Computed values

DFT-r2SCAN run on ZrMoN2 in P-3m1 finished: length of lattice vector a = 2.969 Å, unit-cell parameter c = 5.821 Å, volumetric mass density = 8.041 g cm⁻³, ⟨dNN⟩ = 2.226 Å
DFT-PBEsol run on BaSrMn2O6 in P63/mmc, +2% biaxial strain in the (0001) plane (remark: not the ground state) finished: length of lattice vector a = 5.659 Å, unit-cell parameter c = 9.014 Å, volumetric mass density = 5.723 g cm⁻³, ⟨dNN⟩ = 2.090 Å, shortest O–neighbor distance in the first coordination shell = 1.906 Å, d_max from O to its first coordination shell = 1.918 Å
DFT-PBEsol run on LiGaSe2 in R3m, Pm order with 50% unlike pairs finished: length of lattice vector a = 4.062 Å, unit-cell parameter c = 19.64 Å, volumetric mass density = 4.210 g cm⁻³, ⟨dNN⟩ = 2.384 Å; vs lab value: LiGaSe2 (Pna21): density = 4.24 g/cm³ (single crystal, calculated from X-ray cell)
DFT (LDA) run on ordered Ge₀.₂₅Si₀.₇₅O₂ in C2, -0.8% biaxial strain in the (001) plane finished: length of lattice vector a = 6.893 Å, lattice constant b = 6.883 Å, unit-cell parameter c = 6.816 Å, volumetric mass density = 2.926 g cm⁻³, ⟨dNN⟩ = 1.623 Å, shortest Si–neighbor distance in the first coordination shell = 1.609 Å